Simulation summary

When cobalt substituting for silicon at the Σ5 (310)[001] symmetric tilt grain boundary in fluorite NiSi2 (1 solute atom per 0.92 nm²) is calculated with DFT (PBEsol) (remark: not checked against measurements; a lower, rearranged form isn't counted; the fracture surfaces are metastable; the cut leaves faces that lie above the crystal's plain ones), the free-surface minus interface segregation energy per solute atom (Rice-Wang, negative = embrittling), with the solute at its as-cleaved surface site is 1.03 eV. We ran DFT (PBEsol) on Ge substituting for Al at the Σ5 (310)[001] symmetric tilt grain boundary in RhAl with the CsCl structure (1 solute atom per 0.84 nm²) (remark: not checked against measurements) and found that its Rice-Wang embrittlement energy per solute atom, signed negative for embrittlers and positive for cohesion enhancers, solute at its lowest-energy site on either fracture surface is -0.87 eV. We ran RPBE on Mo_Al at the CSL interface between NiAl(110) and bcc Ta(110) (one solute per 0.70 nm² of interface, lattice-matched at 2:3 surface cells with a 0° twist, mismatch strain of 0.1% and 0.1% taken up by Ta) (remark: the same calculation in r2SCAN missed its lab check; an idealized interface, with no sites tried inside the Ta; the conductor would break within itself first) and found that its Rice-Wang change in work of separation per solute atom, solute on the NiAl fracture surface (negative if embrittling) is 0.31 eV. We ran RPBE on Si at the coincidence interface of Ir(111) with bcc Ta(110) (one solute atom per 0.77 nm², matched at 6:5 surface cells, rotated by 19.5°, Ta strained by 0.8% and -1.3%) (remark: the same calculation in r2SCAN missed its lab check; an idealized interface, with no sites tried inside the Ta; the conductor would break within itself first) and found that its solute-induced change in the work of separation per solute atom in the Rice-Wang model, solute on the Ta side after fracture (negative = embrittling) is -0.07 eV.